Computed values

1. a-HfO2 (6.7 OH/nm²), reaction O-[C3H9Si]* + HfCp2Me2 → O-Hf(C5H5)2Me* + [C3H9Si]Me (HfCp2Me2 = bis(cyclopentadienyl)dimethylhafnium) at a full inhibitor layer of (dimethylamino)trimethylsilane (bound by SiMe3(NMe2) + H* → SiC3H9* + C2H7N; 2.5 per nm²), less one molecule per cell,, surface cell area 1.19 nm²: HSE06-D3(BJ)//r²SCAN+rVV10 (remark: not checked against measurements; a higher saddle may lie on the way; an unconfirmed saddle; one patch of a glass that a learned potential made) TS energy relative to separated reactants 2.19 eV, energy barrier with respect to the adsorbed state 3.47 eV
2. OH-terminated α-cristobalite SiO2(101), 4.9 single SiOH/nm², reaction O-Hf(C5H5)(NMe2)2* + H → O-Hf(C5H5)(NMe2)* + HNMe2 (ligand's removal by a hydrogen atom; following O-H* + HfCp(NMe2)3 → O-Hf(C5H5)(NMe2)2* + HNMe2; the grafted Hf is bonded to one O of the surface), 1.63 nm² supercell: RPBE//r²SCAN+rVV10 (remark: not checked against measurements) transition state energy with respect to the isolated reactants -0.14 eV
3. amorphous Si3N4 film surface with NH2 and NH site densities of 4.3 and 4.3 nm⁻², respectively, reaction [CHO2]* + Ru(tmm)(CO)3 → [CHO2]Ru(tmm)(CO)2* + CO (Ru(tmm)(CO)3 = tricarbonyl(trimethylenemethane)ruthenium) at a full inhibitor layer of HCOOH (bound by HCOOH + NH2* → CHO2* + NH3; 4.3 per nm²), surface cell area 1.16 nm²: ωB97M-V//r²SCAN+rVV10 (remark: not checked against measurements; an unconfirmed saddle; its edge-sharing tetrahedra may be unusually reactive; one patch of a glass that a learned potential made; the slab has a lower form) TS energy relative to separated reactants 1.08 eV, energy barrier with respect to the adsorbed state 1.75 eV
4. bare Ru(0001), reaction Ru(chd)(CO)3 → C9H7O3Ru* + H* (by C-H scission; Ru(chd)(CO)3 = tricarbonyl(1,3-cyclohexadiene)ruthenium) at a full inhibitor layer of bis(dimethylamino)dimethylsilane (bound by SiMe2(NMe2)2 → SiC6H17N2* + ½ H2; 1.9 per nm²), 1.57 nm² cell: optB88-vdW//r²SCAN+rVV10 (remark: not checked against measurements; an unconfirmed saddle; the inhibitors move aside, over an unknown barrier) TS energy relative to separated reactants 0.54 eV, energy barrier with respect to the adsorbed state 1.25 eV, ETS(inhibited) − ETS(uninhibited), each at its best site 2.67 eV
5. bare TiN(100) slab, reaction MoO2Cl2 → MoO2Cl* + Cl* at a full inhibitor layer of HCOOH (bound by HCOOH → CHO2* + ½ H2; 5.6 per nm²), surface cell area 1.78 nm²: optB88-vdW//r²SCAN+rVV10 (remark: not checked against measurements; from a constrained structure, not a true saddle; the inhibitors move aside, over an unknown barrier) TS energy relative to separated reactants 1.21 eV, energy barrier with respect to the adsorbed state 1.84 eV, ETS(inhibited) − ETS(uninhibited), each at its best site 4.70 eV
6. a-Al2O3 (7.2 OH/nm²), reaction MoOF4 → MoOF3* + F* at a full inhibitor layer of aniline (bound by aniline + OH* → C6H6N* + H2O; 4.5 per nm²), surface cell area 1.11 nm²: rev-vdW-DF2//r²SCAN+rVV10 (remark: not checked against measurements; from a constrained structure, not a true saddle; one patch of a glass that a learned potential made; the slab has a lower form; the top may be a constrained point on the way into the layer) TS energy relative to separated reactants 0.89 eV, ETS(inhibited) − ETS(uninhibited), each at its best site 1.33 eV
7. bare tungsten(110), reaction MoCl5 → MoCl4* + Cl* at a full inhibitor layer of dichlorodimethylsilane (bound by SiMe2Cl2 → SiC2H6* + 2 Cl*; 2.0 per nm²), less one molecule per cell,, surface cell area 1.48 nm²: rev-vdW-DF2//r²SCAN+rVV10 (remark: not checked against measurements; from a constrained structure, not a true saddle; the inhibitors move aside, over an unknown barrier) TS energy relative to separated reactants -5.83 eV, energy barrier with respect to the adsorbed state 0.28 eV, ETS(inhibited) − ETS(uninhibited), each at its best site 0.31 eV
8. bare Cu(111), reaction RuCp2 → C10H9Ru* + H* (by C-H scission; RuCp2 = bis(cyclopentadienyl)ruthenium) at a full inhibitor layer of butylphosphonic acid (bound by BuPO3H2 → PC4H10O3* + ½ H2; 5.4 per nm²), less one molecule per cell,, 1.48 nm² cell: optB88-vdW//r²SCAN+rVV10 (remark: not checked against measurements; a higher saddle may lie on the way; an unconfirmed saddle; the inhibitors move aside, over an unknown barrier; the reference layer relaxed to a lower form) TS energy relative to separated reactants 3.40 eV, energy barrier with respect to the adsorbed state 4.03 eV, ETS(inhibited) − ETS(uninhibited), each at its best site 3.00 eV
9. bare molybdenum(110), reaction Mo(CO)6 → Mo(CO)5* + CO* at a full inhibitor layer of butyl(dimethylamino)dimethylsilane (bound by SiMe2(nBu)(NMe2) → SiC8H20N* + ½ H2; 2.0 per nm²), less one molecule per cell,, surface cell area 1.54 nm²: optB88-vdW//r²SCAN+rVV10 (remark: not checked against measurements) TS energy relative to separated reactants -4.41 eV, ETS(inhibited) − ETS(uninhibited), each at its best site -0.09 eV, final-state energy with products adsorbed, relative to reactants at infinite separation -4.67 eV